Simulation summary

compound & space group & case & method & formation energy per atom [eV/atom] \\
\hline
OsRuN4 & #10 & 1 + 1 superlattice & PET-OMat-S (machine-learned potential) & 0.36 \\